We ran DFT-r2SCAN on ordered Ta0.5Nb0.5Co3 in Fm-3m (+3% equibiaxial strain in (110), other strain components zero) and found that its total EPC strength λ is 0.195 and its electronic mean free path ℓ at 300 K is 10.92 nm.
When ScIrRh6 in Fm-3m is calculated with DFT-r2SCAN, the total EPC strength λ is 0.368 and the electronic mean free path ℓ at 300 K is 7.820 nm.